First-principles data

According to r²SCAN+rVV10, Immm RbO(011) on R-3c Al2O3(0001) has a W_sep of 1.29 J/m², a minimum interfacial distance of 1.78 Å and an interfacial dipole of -2.50 eV.
At the r²SCAN+rVV10 level, a Be(0001) [P6₃/mmc]/ZnS(100) [F-43m] junction, lattice match 2 (remark: this method failed a lab check: work of separation) shows a W_sep of 1.08 J/m².
At the r²SCAN+rVV10 level, a Pd₅B₂(100) [C2/c]/K₂Te(111) [Fm-3m] junction (remark: this method failed a lab check: work of separation) shows a W_sep of 0.954 J/m².
At the r²SCAN+rVV10 level, a SrMoO₄(001) [I4₁/a]/BeSe(110) [F-43m] junction shows a W_sep of 0.597 J/m², a minimum interfacial distance of 1.60 Å and an interfacial dipole of -1.76 eV.
According to r²SCAN+rVV10, a NbAu₂(10-11) [P6/mmm]/AlN(10-10) [P6₃mc] junction (remark: this method failed a lab check: work of separation) has a W_sep of 2.73 J/m².
According to r²SCAN+rVV10, NaSc₂₆Bi₁₃ [I4/mmm, tetragonal] (remark: the magnetic order is undecided) has a largest local moment of 0.70 Bohr magnetons, a Js of 0.12 T, a modulus of the electron spin polarization P(EF) of 20 % and an energy of the lowest non-ferromagnetic order relative to the ferromagnetic state of 0.0 meV per magnetic atom.
At the r²SCAN+rVV10 level, a HfRu(110) [Pm-3m]/CdF₂(110) [Fm-3m] junction, lattice match 3 (remark: this method failed a lab check: work of separation) shows a W_sep of 2.54 J/m².
At the r²SCAN+rVV10 level, a ZrO₂(111) [Fm-3m]/B₆As(0001) [R-3m] junction shows a W_sep of 2.43 J/m², a minimum interfacial distance of 1.45 Å and an interfacial dipole of -1.37 eV.
At the r²SCAN+rVV10 level, a CaO₂H₂(0001) [P-3m1]/SrGd₂O₄(100) [Pnma] junction shows a W_sep of 0.816 J/m², a minimum interfacial distance of 0.994 Å and an interfacial dipole of 0.134 eV.
According to r²SCAN+rVV10 with HSE06 band edges, Pnma BaCO3(001) on Pmc21 AlInN2(010) [wurtzite (10-10)] has a valence band offset ΔEv (positive if lower in AlInN₂) of -2.67 eV and a conduction band offset ΔEc (positive if lower in AlInN₂) of 1.08 eV.
According to r²SCAN+rVV10, Pnnm CaCl2(100) on P63/mmc MoS2(0001) has a W_sep of 0.140 J/m², a minimum interfacial distance of 3.32 Å and an interfacial dipole of 0.561 eV.
At the r²SCAN+rVV10 level, a TaAs(103) [I4₁md]/CdF₂(110) [Fm-3m] junction, lattice match 3 (remark: this method failed a lab check: work of separation) shows a W_sep of 1.05 J/m².
At the r²SCAN+rVV10 level, a SrTiO₃(110) [Pm-3m]/ZnSe(110) [F-43m] junction shows a W_sep of 1.07 J/m², a minimum interfacial distance of 2.00 Å and an interfacial dipole of -1.70 eV.
According to r²SCAN+rVV10, a NaCl(110) [Fm-3m]/CaBr₂(110) [Pnnm] junction, lattice match 2 has a W_sep of 0.276 J/m², a minimum interfacial distance of 2.74 Å and an interfacial dipole of -1.33 eV.
According to r²SCAN+rVV10 with HSE06 band edges, KF(100) [Fm-3m]/HfO₂(101) [P4₂/nmc], lattice match 4 has a valence band offset ΔEv (positive if lower in HfO₂) of -1.09 eV and a conduction band offset ΔEc (positive if lower in HfO₂) of 1.00 eV.
At the r²SCAN+rVV10 with HSE06 band edges level, Fm-3m PbS(100) on P63mc CdS(10-10), fit 3 shows a valence band offset ΔEv (positive if lower in CdS) of 1.54 eV and a conduction band offset ΔEc (positive if lower in CdS) of -0.210 eV.
At the r²SCAN+rVV10 with HSE06 band edges level, a film of Al(111) [Fm-3m] on La₂O₂S(0001) [P-3m1], lattice match 4 (remark: this method failed a lab check: a barrier's change between two metals on one substrate) shows an Ec − EF at the interface of 0.769 eV and an EF − Ev at the interface of 3.31 eV.
According to r²SCAN+rVV10 with HSE06 band edges, a film of ZrTe₂(0001) [P-3m1] on HgF₂(111) [Fm-3m], lattice match 2 (remark: this method failed a lab check: a barrier's change between two metals on one substrate) has an Ec − EF at the interface of 0.105 eV and an EF − Ev at the interface of 2.38 eV.
According to r²SCAN+rVV10, a Ni₃Se₂(01-12) [R32]/B₆P(10-11) [R-3m] junction has a minimum interfacial distance of 2.02 Å and an interfacial dipole of -0.627 eV.
According to DFT (r2SCAN), Fe₅Co₄Al [P4/mmm, tetragonal] has a density of 7.78 g/cm3, an energy relative to competing phases of 21 meV atom⁻¹, an atomisation energy per atom of 4.82 eV/atom and a total DOS at the Fermi energy of 0.29 per eV per atom.
According to r²SCAN+rVV10, Fddd TiSi2(111) on C2/m Ga2O3(100) has a minimum interfacial distance of 1.70 Å and an interfacial dipole of 0.391 eV.
According to DFT (r2SCAN), Hf₉ZnSn₂ [P4/mmm, tetragonal] has a formation enthalpy of -0.20 eV/atom.
At the r²SCAN+rVV10 level, the interface between Ta(110) and brookite-type TiO₂(110) shows an interface spacing of 1.21 Å.
At the r²SCAN+rVV10 level, an In(001) [I4/mmm]/ZnIn₂Se₄(100) [I-4] junction (remark: this method failed a lab check: work of separation) shows a W_sep of 0.566 J/m².